First-principles data

Task: estimate the r²SCAN result for the Ti-Nb compound TiNb [P2₁/m].
Answer: ρ_calc 6.65 g/cm3, decomposition energy ΔE_d (compound minus competing phases) 24 meV per atom, atomisation energy per atom 5.53 eV per atom and density of states at the Fermi level 1.24 per eV per atom

Q: What does r²SCAN+U give for CrGe₂O₆ [P4₂/mnm]?
A: The ρ_calc is 5.78 g/cm3 and the decomposition energy ΔE_d (compound minus competing phases) is 27 meV per atom.

Q: What does optB86b-vdW give for H₃O₂P [P2₁]?
A: The ρ_calc is 1.86 g/cm3 and the decomposition energy ΔE_d (compound minus competing phases) is 49 meV per atom.
In the lab, H3O2P (phase not stated) shows a density of 1.493 g/cm³ (292 K).

Q: What does r²SCAN give for CaSiF6 [Fm-3m]?
A: The ρ_calc is 2.48 g/cm3 and the atomisation energy per atom is 5.27 eV per atom.
Experiment gives CaSiF6 (phase not stated) a density of 2.66 g/cm³ (291 K).

Task: estimate the GGA-PBE result for L21 Ru₂SiV.
Answer: ρ_calc 8.94 g/cm3, decomposition energy ΔE_d (compound minus competing phases) -111 meV per atom, atomisation energy per atom 6.42 eV per atom and density of states at the Fermi level 0.59 per eV per atom

Task: estimate the r²SCAN+U result for lithium vanadium fluoride (LiV₂F₅) [Imm2].
Answer: ρ_calc 3.66 g/cm3 and decomposition energy ΔE_d (compound minus competing phases) 39 meV per atom

Q: What does r²SCAN give for potassium barium germanide (K₂BaGe₄) [R3m]?
A: The ρ_calc is 3.63 g/cm3, the decomposition energy ΔE_d (compound minus competing phases) is 64 meV per atom and the atomisation energy per atom is 3.12 eV per atom.

Q: What does r²SCAN+U give for FeOCl [Pmm2]?
A: The ρ_calc is 3.14 g/cm3.
When FeOCl (Pmmn) is measured, the density is 3.606 g/cm³ (single crystal, X-ray density).

Q: What does r²SCAN give for RbNi2AsP [P4/nmm]?
A: The ρ_calc is 5.00 g/cm3, the atomisation energy per atom is 3.76 eV per atom and the density of states at the Fermi level is 0.477 per eV per atom.

Q: What does r²SCAN+U give for BaCo3O6 [R-3]?
A: The ρ_calc is 5.32 g/cm3 and the decomposition energy ΔE_d (compound minus competing phases) is 8 meV per atom.

Task: estimate the r²SCAN+U result for F₂Li₂O₄PV [P1̄].
Answer: ρ_calc 3.38 g/cm3 and decomposition energy ΔE_d (compound minus competing phases) 28 meV per atom

Q: What does GGA-PBE give for potassium tin sulfide (K₂Sn₂S₅) [C2/c]?
A: The ρ_calc is 3.14 g/cm3, the decomposition energy ΔE_d (compound minus competing phases) is -16 meV per atom and the atomisation energy per atom is 3.37 eV per atom.
Experimentally, it has a density of 3.35 g/cm³ (monoclinic, calculated from the measured cell, X-ray).

Task: estimate the r²SCAN+D4 result for P4S3I2 [P21/m].
Answer: ρ_calc 2.87 g/cm3 and decomposition energy ΔE_d (compound minus competing phases) 29 meV per atom

Task: estimate the r²SCAN result for BeCN₂ [Pc] (nonmagnetic calculation).
Answer: ρ_calc 2.19 g/cm3 and atomisation energy per atom 5.84 eV per atom

Q: What does r²SCAN+rVV10 give for potassium cobalt arsenide (KCo₂As₂) [I4/mmm]?
A: The ρ_calc is 5.44 g/cm3, the decomposition energy ΔE_d (compound minus competing phases) is -41 meV per atom, the atomisation energy per atom is 3.78 eV per atom and the density of states at the Fermi level is 0.35 per eV per atom.

Q: What does GGA-PBE give for Li₂O₄W-IV [C2/c]?
A: The ρ_calc is 5.80 g/cm3, the decomposition energy ΔE_d (compound minus competing phases) is 9 meV per atom and the atomisation energy per atom is 5.69 eV per atom.